Simulation summary

Within PBEsol on r²SCAN+rVV10 geometries, perovskite SrTiO3 with 4 Ba for Sr and 4 Hf for Ti in 8 formula units (one quasi-random cell, stress-free, space group Cc, pseudocubic axes a ≤ b ≤ c) (remark: not checked against measurements) is found to have an average BEC of O along a of -2.91 e, a mean Born charge of oxygen in the b direction of -2.89 e and an average Born effective charge of O along the c axis of -2.89 e.

perovskite-type SrTiO3 in which calcium replaces 4 of the strontium atoms and zirconium replaces 4 of the titanium atoms in 8 formula units (one quasi-random cell, stress-free, space group P1, pseudocubic axes a ≤ b ≤ c) was studied in PBEsol on r²SCAN+rVV10 geometries (remark: not checked against measurements), where its average BEC of O along a equals -2.91 e, its mean Born charge of oxygen in the b direction equals -2.86 e and its average Born effective charge of O along the c axis equals -2.85 e.